First-principles data

When Co substituting for Rh in CrRh in P4/mmm (1 in 16) is calculated with PET-OMat-S (machine-learned potential), the substitution energy E_sub is 0.37 eV. We ran r2SCAN+SOC on a neutral Zn vacancy (9-fold site) in hexagonal BaMg₆Zn₄ in P6̄m2 (33-atom host supercell, chemical potentials taken from the elemental phases) (remark: doubtful: it includes the strain energy of another functional's geometry) and found that its energy of formation is 1.03 eV. When Pd-site Li (5-fold site) in tetragonal Ca₂RhPd₃Ge₄ in P4̄m2 (dopant: Li, 8.33%) is calculated with PBEsol, the density of electronic states g(E) within roughly 0.4 eV on either side of the Fermi level is 0.436 states/eV per atom. We ran r²SCAN on a neutral Ba vacancy in BaPtAl2 in R3m (32-atom cell) and found that its mean outward NN displacement Δr around the defect is -0.019 Å and its greatest distance moved by any host atom is 0.908 Å. We ran PBEsol on a (110)-oriented film of Mn₂As (thickness ≈ 8 Å, Co substituted for the outermost Mn) (remark: doubtful) and found that its total magnetic moment per atom is 0.60 μB/atom. When Ge-site Al in a sheet of GeSe (dopant: Al, 6.25%) is calculated with LDA (remark: doubtful), the E_vac − E_CBM is 3.87 eV. We ran r²SCAN on the tetragonal Cd₂HgSSe₂ (100) surface in I4̄m2 (thickness t = 8.5 Å) and found that its theoretical energy gap is 1.33 eV. When a neutral N vacancy (site 5 of 5) in trigonal Hf₃Zr₃CN₅ in P3m1 (simulation box of 36 atoms) is calculated with r2SCAN+SOC, the density of electronic states g(E) within roughly 0.4 eV on either side of the Fermi level is 0.260 states/eV per atom. When the orthorhombic MnNi₅ (100) surface in Cmmm (thickness t = 3.5 Å) is calculated with HSE06 (remark: doubtful: it includes the strain energy of another functional's geometry), the γ_surf is 1.64 J/m2. We ran rSCAN on the orthorhombic ordered Mg₀.₅Hg₀.₅S (100) surface in Pna2₁ (thickness t = 14.2 Å) and found that its IP is 6.31 eV. We ran PBEsol on the monoclinic SrZn₂F₆ (010) surface in C2/m (thickness t = 4.0 Å) and found that its E_vac − E_CBM is 3.17 eV. When neutral Te on the Zr site in a sheet of ZrTeS₄ (simulation box of 36 atoms) is calculated with r²SCAN, the thickness between the outermost atoms is 3.090 Å, the mean outward NN displacement Δr around the defect is 0.075 Å and the greatest distance moved by any host atom is 0.093 Å. When rhombohedral Sc₄AgZn₂In in R3̄m is calculated with TM, the density of electronic states g(E) within roughly 0.4 eV on either side of the Fermi level is 0.837 states/eV per atom. We ran r²SCAN on the (110) surface of AgHS in Ama2 (8.6 Å film) and found that its E_vac − E_CBM is 3.57 eV. We ran HSE06 on Pt-site Au in trigonal Hf₆PtGe₂ in P31m (substitution level 1/6) (remark: doubtful: it includes the strain energy of another functional's geometry) and found that its substitution energy E_sub is 1.60 eV. We ran PBEsol on neutral In on the Al site in orthorhombic InAlB₂P₄ in Pmm2 (32-atom host supercell, chemical potentials taken from the elemental phases) and found that its energy of formation is 1.22 eV.